Calculated properties

1. cubic F$_{2}$Sr (space group #225): r²SCAN0 magnetic moment 0.0 μB per atom
2. BCoLiO$_{3}$ (space group #2): r²SCAN+U volume per atom 10 Å³ per atom
3. Bi$_{6}$LuMn$_{5}$ (space group #164): r2SCAN meta-GGA formation energy from the elements -0.2 eV/atom
4. Mn$_{16}$Nb$_{6}$Si$_{7}$ (space group #225): r2SCAN meta-GGA formation energy from the elements -0.3 eV/atom
5. F$_{6}$MnPd (space group #148): r²SCAN+U fit to orders width of the magnon spectrum from mapping the energies of magnetic orders onto a spin model 12 meV, Curie–Weiss temperature Θ$_{CW}$ from exchange parameters fitted to magnetic orderings 9 K, spin-wave velocity (total-energy mapping) 4.7 km s⁻¹, MFA antiferromagnetic transition temperature T_N by energy-mapping analysis 88 K
6. CdH$_{3}$I$_{2}$N (space group #160): optB86b-vdW crystal density 3.65 g/cm^3, energy above the convex hull of competing phases 51 meV atom⁻¹
7. Br$_{2}$InRe$_{3}$Se$_{4}$ (space group #2): r²SCANh energy gap at the r²SCANh level 1.90 eV
8. Be$_{7}$Br$_{10}$Se$_{2}$ (space group #1): DFT (PBE) formation energy from the elements -1.0 eV/atom
9. AuCsSe (space group #63): DFT (PBE) formation energy from the elements -0.8 eV/atom
10. HfV$_{4}$Zr (space group #216): DFT (PBEsol) magnetic moment 0.0 μB per atom
11. MnPS$_{4}$ (space group #12): r²SCAN+rVV10 magnetic moment 0.7 μB per atom
12. Hf3AlN (space group Pm-3m): DFT (PBE) magnetic moment 0.0 μB per atom
13. Br$_{6}$Cs$_{2}$Re (space group #225): DFT (PBE) maximum local moment m$_{max}$ 1.91 Bohr magnetons, J$_{s}$ 0.00 T, magnetic energy difference ΔE = E$_{other}$ − E$_{FM}$ (lowest-energy other order) -9 meV per magnetic atom
14. K2NiF4-type Rb2MgF4 (space group I4/mmm): r²SCAN+rVV10 formation energy from the elements -3.4 eV/atom
15. Cd3MnSe4 (space group Pmn21): r2SCAN meta-GGA formation energy from the elements -0.8 eV/atom
16. Cs2AuBr (space group Fm-3m, no. 225): r²SCAN+rVV10 crystal density 5.92 g/cm^3, energy above the convex hull of competing phases 18 meV atom⁻¹, cohesive energy 2.88 eV/atom